Calculated properties

Calculations on a Ta_W center (next to 6 Ti and 8 W) in Ti2W5 in R-3m (5% Ta) with r2SCAN yield a density of states N(E) averaged over approximately EF ± 0.4 eV of 0.840 states/eV per atom.

Calculations on a neutral V_Ni center in NbFeNiGa in I-4m2 (32-atom cell) with r2SCAN yield a density of states N(E) averaged over approximately EF ± 0.4 eV of 0.558 states/eV per atom.

Calculations on Ni3GeS4 in I-42m with rev-vdW-DF2 yield a density of states N(E) averaged over approximately EF ± 0.4 eV of 0.750 states/eV per atom.

With HSEsol, we obtain for Ir3Rh in P63/mmc a density of states N(E) averaged over approximately EF ± 0.4 eV of 0.790 states/eV per atom.